Calculated properties

Q: What does B3LYP-D4/C-PCM give for F⁻-induced Si–N bond scission in Si(NHSiH3)2F-NHSiH3 (a cluster representing silicon nitride) in water (microsolvated by 3 extra waters, 1 mol/L etchant, associative route) (remark: this method missed its lab check; ωB97M-V's Si-N barriers are far below those from measured etch rates)?
A: The Gibbs energy rise at 25 °C (between the two points that set ωB97M-V's barrier) is 105.4 kJ/mol.

Task: estimate the B3LYP-D4/C-PCM result for the aqueous cleavage of the Si-Si bond of Si(SiH3)2(OH)-SiH3 (a cluster model of silicon) by two HF (3 further explicit waters, etchant at 1 mol/L, its parts already together, associative path) (remark: this method missed its lab check).
Answer: Gibbs energy rise at 25 °C (between the two points that set ωB97M-V's barrier) 122.5 kJ/mol

Task: estimate the B3LYP-D4/C-PCM result for the aqueous cleavage of the Si-O bond of Si(CH3)2-O in the ring Si(CH3)2O(SiH2O)2 (a cluster model of a low-k organosilicate) by acid hydrolysis with H3O⁺ (microsolvated by 3 additional H2O, c(etchant) = 1 mol/L, direct path without an adduct) (remark: this method missed its lab check; probably too high, as the hydronium must stay beside the bond).
Answer: Gibbs energy rise at 25 °C (between the two points that set ωB97M-V's barrier) 106.0 kJ/mol

Q: What does B3LYP-D4/C-PCM give for hydrolytic Si–O bond scission in water for the SiH3–OSiH3 cluster model of hydrogen silsesquioxane (HSQ) (in neat water with 3 additional explicit waters, associative route) (remark: this method missed its lab check)?
A: The Gibbs energy rise at 25 °C (between the two points that set ωB97M-V's barrier) is 95.1 kJ/mol.

Q: What does B3LYP-D4/C-PCM give for the aqueous oxidation of the Ge-Si bond of Ge(SiH3)(OH)2-SiH3 (a cluster model of SiGe) by Br2 (3 further explicit waters, etchant at 1 mol/L, one-step oxidation) (remark: this method missed its lab check; ωB97M-V's barriers for Ge and SiGe are far above those from measured etch rates)?
A: The Gibbs energy rise at 25 °C (between the two points that set ωB97M-V's barrier) is 63.5 kJ/mol.

Q: What does B3LYP-D4/C-PCM give for the aqueous oxidation of the Si-Si bond of Si(OH)-Si at a corner of a ten-atom cage cut from silicon and capped with H, as on a (111) face (a cluster model of silicon) by HO2⁻ (3 extra explicit H2O, [etchant] = 1 M, multistep oxidation pathway) (remark: this method missed its lab check)?
A: The Gibbs energy rise at 25 °C (between the two points that set ωB97M-V's barrier) is 49.3 kJ/mol.

Task: estimate the B3LYP-D4/C-PCM result for the aqueous cleavage of the Ge-H bond of GeH(GeH3)2-H (a cluster model of germanium) by water (helped by NH3) (3 further explicit waters, etchant at 1 mol/L, direct path with no adduct) (remark: this method missed its lab check; ωB97M-V's barriers for Ge and SiGe are far above those from measured etch rates).
Answer: Gibbs energy rise at 25 °C (between the two points that set ωB97M-V's barrier) 145.5 kJ/mol

Task: estimate the B3LYP-D4/C-PCM result for HCl attack on a Hf(OH)3-OHf(OH)3 cluster representing HfO2 with Hf–O bond rupture in aqueous medium (with 3 extra waters treated explicitly, 1 mol L⁻¹ preassembled etchant, metal first coordinates the incoming group) (remark: this method missed its lab check; the metal has fewer neighbors than in many solids, so may react far more easily than its film; the metal may hold too few waters; ωB97M-V's barriers on metals are below measured ones; forms with a further bridge, which can be much lower, were left out).
Answer: Gibbs energy rise at 25 °C (between the two points that set ωB97M-V's barrier) 47.4 kJ/mol

Task: estimate the B3LYP-D4/C-PCM result for the aqueous cleavage of the In-O bond of In(OH)2(H2O)-OZn(OH)(H2O)2 (a cluster model of an oxide of In, Ga, Zn or Sn, such as IGZO or ITO) by OH⁻ (1 M etchant, +3 explicit H2O, hydrolytic cleavage) (remark: this method missed its lab check; the metal has fewer neighbors than in many solids, so may react far more easily than its film; the metal may hold too few waters; ωB97M-V's barriers on metals are below measured ones; forms with a further bridge, which can be much lower, were left out).
Answer: Gibbs energy rise at 25 °C (between the two points that set ωB97M-V's barrier) 34.7 kJ/mol

Q: What does B3LYP-D4/C-PCM give for peracetic acid oxidation of the Ge-H bond of the germanium model cluster GeH(GeH3)2-H in water (etchant conc. 1 M, single-step oxidation, 3 added explicit H₂O) (remark: this method missed its lab check; B3LYP-D4 and ωB97M-V disagree, so the saddle may be misplaced; ωB97M-V's barriers for Ge and SiGe are far above those from measured etch rates)?
A: The Gibbs energy rise at 25 °C (between the two points that set ωB97M-V's barrier) is 86.6 kJ/mol.

Q: What does B3LYP-D4/C-PCM give for the aqueous cleavage of the Si-Si bond of Si(OH)-Si under the dimer of a nine-atom cage cut from Si(100) and capped with H (a cluster model of silicon) by HF2⁻ (3 further explicit waters, etchant at 1 mol/L, associative path) (remark: this method missed its lab check)?
A: The Gibbs energy rise at 25 °C (between the two points that set ωB97M-V's barrier) is 64.2 kJ/mol.

Task: estimate the B3LYP-D4/C-PCM result for the aqueous cleavage of the Si-O bond of SiF-O at a corner of the cage Si4O6, whose other corners bear H (a cluster model of SiO2) by H3PO4 (microsolvated by 3 extra waters, 1 mol/L etchant, associative route) (remark: this method missed its lab check).
Answer: Gibbs energy rise at 25 °C (between the two points that set ωB97M-V's barrier) 14.2 kJ/mol

Task: estimate the B3LYP-D4/C-PCM result for Si-C bond breaking in the Si(OH)3-C(SiH3)3 model cluster for SiC or SiCO (etch species: HF2⁻, solvent: water) (microsolvated by 3 extra waters, 1 mol/L etchant, associative route) (remark: this method missed its lab check).
Answer: Gibbs energy rise at 25 °C (between the two points that set ωB97M-V's barrier) 103.3 kJ/mol

Q: What does B3LYP-D4/C-PCM give for the aqueous cleavage of the Si-O bond of Si(OH)-O at a corner of the prism Si6O9, on the edge between its two triangles, whose other corners bear H (a cluster model of SiO2) by OH⁻ (3 further explicit waters, etchant at 1 mol/L, associative path) (remark: this method missed its lab check)?
A: The Gibbs energy rise at 25 °C (between the two points that set ωB97M-V's barrier) is 72.8 kJ/mol.

Task: estimate the B3LYP-D4/C-PCM result for Si–H oxidation in SiH2(SiH3)–H (Si cluster model) by H2O2(aq) (etchant conc. 1 M, single-step oxidation, 3 added explicit H₂O) (remark: this method missed its lab check).
Answer: Gibbs energy rise at 25 °C (between the two points that set ωB97M-V's barrier) 139.8 kJ/mol

Task: estimate the B3LYP-D4/C-PCM result for hydrolytic cleavage of the silicon–carbon bond of the SiCN model compound Si(NH2)3-CH2SiH3 by H2O in an aqueous medium (in neat water with 3 additional explicit waters, associative route) (remark: this method missed its lab check; probably overstates the barrier, as another protonated group would leave first).
Answer: Gibbs energy rise at 25 °C (between the two points that set ωB97M-V's barrier) 153.0 kJ/mol

Q: What does B3LYP-D4/C-PCM give for HF attack on an InCl2(H2O)-NH2 cluster representing InN with In–N bond rupture in aqueous medium (1 M etchant, 3 more waters treated explicitly, bond from the metal to the incoming group forms first) (remark: this method missed its lab check; the metal has fewer neighbors than in many solids, so may react far more easily than its film; the metal may hold too few waters; ωB97M-V's barriers on metals are below measured ones)?
A: The Gibbs energy rise at 25 °C (between the two points that set ωB97M-V's barrier) is 59.5 kJ/mol.

Task: estimate the B3LYP-D4/C-PCM result for the Si–N scission of a water-solvated silicon nitride cluster (Si(NH2)3-NHSiH3) by HF in combination with the H3O⁺ cation (3 more waters included explicitly, 1 mol dm⁻³ etchant with its components already associated, proceeds associatively) (remark: this method missed its lab check; probably overstates the barrier, as another protonated group would leave first; another path, with a much lower barrier, may be taken instead; ωB97M-V's Si-N barriers are far below those from measured etch rates).
Answer: Gibbs energy rise at 25 °C (between the two points that set ωB97M-V's barrier) 52.8 kJ/mol

Task: estimate the B3LYP-D4/C-PCM result for Si-Si oxidation in SiH(SiH3)2-SiH3 (Si cluster model) by aqueous H2O2 + HF (nonconcerted oxidation, 3 additional explicit H₂O, 1 M preformed etchant complex) (remark: this method missed its lab check).
Answer: Gibbs energy rise at 25 °C (between the two points that set ωB97M-V's barrier) 123.7 kJ/mol

Q: What does B3LYP-D4/C-PCM give for Si(CH3)3-OSi(OH)3 (a model compound for silanized oxides or low-k films) undergoing Si–O cleavage by H2F3⁻ in aqueous medium (microsolvated by 3 additional H2O, c(etchant) = 1 mol/L, direct path without an adduct) (remark: this method missed its lab check)?
A: The Gibbs energy rise at 25 °C (between the two points that set ωB97M-V's barrier) is 91.2 kJ/mol.

Task: estimate the B3LYP-D4/C-PCM result for attack by two HF(aq) on the SiN_x model cluster Si(NH2)2F-NHSiH3 with rupture of the Si–N bond (3 more waters included explicitly, 1 mol dm⁻³ etchant with its components already associated, proceeds associatively) (remark: this method missed its lab check; probably overstates the barrier, as another protonated group would leave first; ωB97M-V's Si-N barriers are far below those from measured etch rates).
Answer: Gibbs energy rise at 25 °C (between the two points that set ωB97M-V's barrier) 48.5 kJ/mol

Q: What does B3LYP-D4/C-PCM give for the aqueous cleavage of the Si-O bond of Si(OH)3-OSi(OH)3 (a cluster model of SiO2) by H2PO4⁻ (3 further explicit waters, etchant at 1 mol/L, associative path) (remark: this method missed its lab check)?
A: The Gibbs energy rise at 25 °C (between the two points that set ωB97M-V's barrier) is 78.3 kJ/mol.

Task: estimate the B3LYP-D4/C-PCM result for Si–N bond cleavage by HF2⁻ at Si(OH)2-NH in the Si(OH)2NH(SiH2NH)3 ring (silicon nitride cluster model) in aqueous solution (microsolvated by 3 extra waters, 1 mol/L etchant, associative route) (remark: this method missed its lab check; ωB97M-V's Si-N barriers are far below those from measured etch rates).
Answer: Gibbs energy rise at 25 °C (between the two points that set ωB97M-V's barrier) 62.3 kJ/mol

Q: What does B3LYP-D4/C-PCM give for Si-H oxidation in Si(GeH3)(SiH3)(OH)-H (SiGe model cluster) by CH3COOOH(aq) (3 extra explicit H2O, [etchant] = 1 M, multistep oxidation pathway) (remark: this method missed its lab check)?
A: The Gibbs energy rise at 25 °C (between the two points that set ωB97M-V's barrier) is 83.1 kJ/mol.

Q: What does B3LYP-D4/C-PCM give for the aqueous cleavage of the Si-O bond of Si(C3H7)(OH)2-OSiH3 (a cluster model of a low-k film or a silane's monolayer) by acid hydrolysis with H3O⁺ (microsolvated by 3 extra waters, 1 mol/L etchant, associative route) (remark: this method missed its lab check; probably too high, as the hydronium must stay beside the bond)?
A: The Gibbs energy rise at 25 °C (between the two points that set ωB97M-V's barrier) is 100.8 kJ/mol.

Task: estimate the B3LYP-D4/C-PCM result for the wet-chemical oxidation of the Ge-Ge bond in a GeH2(GeH3)-GeH3 cluster representing germanium by aqueous HO2⁻ (etchant conc. 1 M, single-step oxidation, 3 added explicit H₂O) (remark: this method missed its lab check; ωB97M-V's barriers for Ge and SiGe are far above those from measured etch rates).
Answer: Gibbs energy rise at 25 °C (between the two points that set ωB97M-V's barrier) 113.1 kJ/mol

Q: What does B3LYP-D4/C-PCM give for the aqueous cleavage of the Ti-O bond of Ti(OH)3-OTi(OH)3 (a cluster model of TiO2) by H2O2 (keeping its O-O bond) (3 further explicit waters, etchant at 1 mol/L, a path on which the metal first binds the new group) (remark: this method missed its lab check; the metal has fewer neighbors than in many solids, so may react far more easily than its film; the metal may hold too few waters; ωB97M-V's barriers on metals are below measured ones; forms with a further bridge, which can be much lower, were left out)?
A: The Gibbs energy rise at 25 °C (between the two points that set ωB97M-V's barrier) is 44.0 kJ/mol.

Q: What does B3LYP-D4/C-PCM give for aqueous Ge-O scission with OH⁻ as the etching species (GeCl(OH)2-OGeH3 cluster for GeO2) (microsolvated by 3 extra waters, 1 mol/L etchant, associative route) (remark: this method missed its lab check)?
A: The Gibbs energy rise at 25 °C (between the two points that set ωB97M-V's barrier) is 49.7 kJ/mol.

Task: estimate the B3LYP-D4/C-PCM result for aqueous-phase silicon–nitrogen bond hydrolysis assisted by H3PO4 in silicon nitride modeled as the Si(NHSiH3)2F-NHSiH3 cluster (microsolvated by 3 extra waters, 1 mol/L etchant, associative route) (remark: this method missed its lab check; ωB97M-V's Si-N barriers are far below those from measured etch rates).
Answer: Gibbs energy rise at 25 °C (between the two points that set ωB97M-V's barrier) 58.3 kJ/mol

Task: estimate the B3LYP-D4/C-PCM result for the aqueous cleavage of the Si-O bond of Si(OSiH3)F2-OSiH3 (a cluster model of SiO2) by HCl (3 further explicit waters, etchant at 1 mol/L, its parts already together, associative path) (remark: this method missed its lab check).
Answer: Gibbs energy rise at 25 °C (between the two points that set ωB97M-V's barrier) 113.4 kJ/mol

Q: What does B3LYP-D4/C-PCM give for Si-Si bond cleavage in Si(SiH3)2(OH)-SiH3 (a cluster model of silicon) by F⁻ in aqueous solution (microsolvated by 3 extra waters, 1 mol/L etchant, associative route) (remark: this method missed its lab check)?
A: The Gibbs energy rise at 25 °C (between the two points that set ωB97M-V's barrier) is 88.1 kJ/mol.

Task: estimate the B3LYP-D4/C-PCM result for H2F3⁻-induced rupture of the Si–Si bond in the model silicon cluster SiH3-SiH3 in water (microsolvated by 3 extra waters, 1 mol/L etchant, associative route) (remark: this method missed its lab check).
Answer: Gibbs energy rise at 25 °C (between the two points that set ωB97M-V's barrier) 110.8 kJ/mol